Simulation summary

r2SCAN+D3(BJ) predicts that Ge2STe3 (Cm, No. 8) (+1.6% biaxial strain in the (001) plane, other dimensions held) (remark: doubtful: a control may not isolate what it is meant to, or may not be quite as described) has an energy relative to the unstrained cell of 2.784 meV/atom and a mean in-plane stress, positive in tension of 0.805 GPa.
DFT-r2SCAN gives Cd3Se2Te (Pmm2) (on the lattice of Hg3Se2Te) a calculated band gap of 0.8 eV.